Simulation summary

Formula  Symmetry  System  measured  Theory  Remark  Result
double perovskite Nd2MgTiO6  -  -  -  r2SCAN  4f moments left out  net magnetization 0.00 μ_B/atom
BaNiTe3  P2_1/m, no. 11  -  -  r2SCAN+rVV10  -  computed energy band gap 0.00 eV
Ga3CrTe6  R-3m  -  -  r2SCAN+rVV10  -  formation energy -0.29 eV/atom
LaSnTaO6  P2_1/c, no. 14  -  -  r2SCAN+rVV10  -  theoretical density 7.47 g/cc; ΔE vs. competing phases 51 meV per atom; cohesive energy E_c 6.66 eV/atom
BiB3O6  C2, no. 5  temperature: 300  -  Boltzmann equation in the hybrid HSE06  relaxed again to a b axis 13% longer than its try's  direction-averaged lattice thermal conductivity κ_lat at room temperature from the HSE06 phonon BTE 3.76 W/m-K; κ_L along the lowest-κ direction at room temperature (HSE06, BTE) 1.45 W/m-K; κ_L anisotropy (max/min) at room temperature from the HSE06 phonon BTE 4.56; phonon ⟨Γ/ω⟩ at room temperature (HSE06, BTE) 5.20 %; wave-like tunneling fraction of κ_L at room temperature from the Boltzmann transport equation with HSE06 8.00 %
YAuF6  P4/mmm, no. 123  -  -  r2SCAN  -  net magnetization 0.00 μ_B/atom
CoSn2O2F3  C2/m, no. 12  -  -  r2SCAN+U+rVV10  the magnetic order is undecided  net magnetization 0.00 μ_B/atom
Mn4Co3Ge  P-6m2, no. 187  -  -  r2SCAN  -  net magnetization 1.41 μ_B/atom
Zn2Mn3O8  P4_332, no. 212  -  Zn2Mn3O8 (ordered spinel): density = 5.06 g/cm³ (X-ray density)  r2SCAN+U  -  theoretical density 5.13 g/cc; ΔE vs. competing phases 16 meV per atom
Ca5P3  P63/mcm  (10-12) surface  -  r2SCAN+rVV10  -  WF 2.92 eV
LiLa3TiO7  P2_1, no. 4  -  -  r2SCAN  -  modulus of rigidity 65 GPa; Young modulus 159 GPa
Zr2AuIn2  Fdd2, no. 43  -  -  r2SCAN  -  net magnetization 0.00 μ_B/atom
beta-CrPO4  Cmcm  -  -  r2SCAN+U  -  modulus of rigidity 88 GPa; Young modulus 217 GPa
Sc2SbS5  C2/m  -  -  r2SCAN+rVV10  -  cell volume per atom 22.7 Å³/atom
orthorhombic BiSbSe3  -  -  -  r2SCAN+rVV10  -  formation energy -0.36 eV/atom
Ba2In2SnN4  R-3m, no. 166  -  -  r2SCAN  -  formation energy -0.26 eV/atom
ZnMo2O7  C2/c, no. 15  -  -  r2SCAN  -  cell volume per atom 11.6 Å³/atom
MgBe3O4  Pca2_1, no. 29  -  -  HSE06  -  computed energy band gap 6.77 eV
TiS  P-6m2, no. 187  -  -  r2SCAN  -  bulk modulus 149 GPa
CaCeEuYBi2Au2O12  P1, no. 1  -  -  PBEsol  -  formation energy -2.03 eV/atom
Co3O2(TeO3)  P1, no. 1  -  -  r2SCAN+U+rVV10  -  cell volume per atom 11.7 Å³/atom
NiBTe3  R-3  -  -  r2SCAN  -  formation energy -0.07 eV/atom
AlOsO4  P-421m  -  -  r2SCAN  -  cell volume per atom 9.9 Å³/atom
Ru2IrO5  C2/m, no. 12  -  -  r2SCAN  -  net magnetization 0.00 μ_B/atom
Nb2Fe3Ru  P6_3/mmc, no. 194  -  -  r2SCAN  -  computed energy band gap 0.00 eV
LaFe5P3  Pnma, no. 62  (001) face  -  r2SCAN  -  surface energy per unit area 1.34 J m-2
Ti2TaN2  R-3m  -  -  r2SCAN  -  formation energy -1.33 eV/atom
Zn2BeN2  P6_3/mmc, no. 194  -  -  r2SCAN  -  theoretical density 5.58 g/cc; ΔE vs. competing phases 102 meV per atom; cohesive energy E_c 3.59 eV/atom
β-KSiH3  Pnma  -  -  r2SCANh  -  first-stage gravimetric H2 release capacity 2.87 %
ReCN  P-3m1, no. 164  -  -  r2SCAN  -  bulk modulus 385 GPa
rock-salt MgSe  Fm-3m, no. 225  -  density = 4.21 g/cm³ (rock salt); MgSe (phase not stated): cohesive energy = 662 kJ/mol (heats of formation)  r2SCAN+rVV10  -  theoretical density 4.23 g/cc; cohesive energy E_c 3.73 eV/atom
ScAl3O6  Pbca  -  -  r2SCAN  -  cell volume per atom 10.6 Å³/atom